Simulation summary

We ran GGA-PBEsol on Fe7 Ni3 Pd1 Rh3 (P4mm, #99) and found that its density is 9.788 g/cm³, its mean distance to the nearest neighbour is 2.521 Å, its lattice constant a is 2.586 Å, its lattice constant c is 24.91 Å and its mean distance from the Rh site to its 12 nearest neighbours is 2.589 Å.
When C2 Cr1 N2 W3 (P3m1, #156) is calculated with r²SCAN, the density is 13.95 g/cm³, the mean distance to the nearest neighbour is 2.125 Å, the lattice constant a is 2.834 Å, the lattice constant c is 11.22 Å and the mean distance from the W site to its 6 nearest neighbours is 2.185 Å.